DFT results

amorphous In-Ga-Zn oxide (In:Ga:Zn = 10:1:1), mean spectrum of 8 random O atoms, defect-free, quenched sample 6, 1 eV broadening, energy scale calibrated to ZnO's measured peak
functional: r2SCAN with half a core hole
remark: such values missed their lab check; a learned potential made the glass
onset of the O K-edge absorption (where the cross-section reaches 0.25 Mb): 531.32 eV
centroid of the O K-edge absorption (over 528 to 548 eV): 538.42 eV
peak energy of the O K-edge absorption (1st of 2 peaks): 533.5 eV
peak energy of the O K-edge absorption (2nd of 2 peaks): 537.7 eV